Simulation summary

Task: estimate the PET-OMAD-S (machine-learned potential) result for the Ag-Al compound Ag$_4$Al (space group No. 71) (at 5 GPa).
Answer: atomic volume 15.7 Å^3/atom

Q: What does LDA give for the Ta-Cr compound Ta$_3$Cr (space group No. 123) (lattice fixed to that of Ta$_3$W)?
A: The density of states within about 0.2 eV of the Fermi energy is 1.325 states/eV per atom, the mean magnitude of the group velocity on the Fermi surface is 4.540 10⁵ m/s and the highest spin magnetic moment among all atomic sites is 0.000 Bohr magnetons.

Task: estimate the PBEsol result for TaNb5S6 (space group P-31m).
Answer: density of states within about 0.4 eV of the Fermi energy 0.595 states/eV per atom

Task: estimate the PET-OMat-S (machine-learned potential) result for the Fe-Co compound Fe$_5$Co (space group No. 65).
Answer: E$_f$ -0.02 eV atom⁻¹

Q: What does HSE06 give for NiAu2CuSn2 (space group Immm) (at 8 GPa)?
A: The lowest zone-centre optic mode frequency (negative when imaginary) is 51.46 1/cm.

Q: What does PBEsol+U give for SrCoO$_6$Br (space group No. 149) (remark: without LO-TO splitting)?
A: The highest optical phonon frequency at Γ is 687 1/cm.

Q: What does PET-OMat-S (machine-learned potential) give for In3AlP3Sb (space group R3m) (+2.25% shear strain between [0001] and [11-20]) (remark: without LO-TO splitting)?
A: The highest optical phonon frequency at Γ is 338 1/cm.

Q: What does MS-PBEl give for LuSc$_3$C$_2$Cl$_4$ (space group No. 6) (remark: doubtful)?
A: The effective mass of electrons is 0.58 mₑ.